Computed values

Compound, Symmetry, System, Theory, Remark, Result
ZnInGaO4, R3m, "Fe on In's site, ordered model, neutral, 5 unpaired electrons, averaged over directions", PBEsol (partly with r2SCAN force constants) + T-matrix and Boltzmann transport, "the same calculation in r2SCAN missed its lab check; leaves out scattering by the defect's spin or reorientation; the real, disordered material conducts heat much less well", "phonon thermal conductivity at 300 K and a defect density of 1 × 10¹⁷ cm⁻³ 23.2 W m-1 K-1; phonon thermal conductivity at 300 K and a defect density of 1 × 10¹⁸ cm⁻³ 23.2 W m-1 K-1; κ_lat(300 K) at a defect concentration of 1×10¹⁹ cm⁻³ 23.1 W m-1 K-1; κph (T = 300 K, N_def = 1 × 10²⁰ cm⁻³) 22.0 W m-1 K-1; lattice thermal conductivity κL (300 K, 1e21 defects/cm³) 16.9 W m-1 K-1"
"AlMe3 adsorbed on fluorinated monoclinic HfO2(001), with 7.6 bridging F per nm²", -, "adsorbed without dissociation, 0.95/nm²", ωB97M-V//r2SCAN+rVV10, "not checked against measurements; one of several forms of this termination; the surface is metastable, as it has a lower form", adsorption energy referenced to ½ (AlMe3)2 -1.30 eV